Simulation summary

| formula | case | method | remark | ¹⁷O NMR quadrupolar coupling parameter C_Q [MHz] |
|---|---|---|---|---|
| a-InGaZnO4 cooled at a rate of 3 × 10¹² K/s | O atom (bonded to 1 In and 2 Zn; 2.99 Å from the defect) at interstitial H (charge -1; as H on metal; nearest metals Zn at 1.8 Å, In at 2.0 Å, In at 2.4 Å, Ga at 2.7 Å and Ga at 2.7 Å) | HSE06 on r2SCAN geometries | such values missed their lab check; a learned potential made the glass; usually not the lowest form at this charge | 3.86 |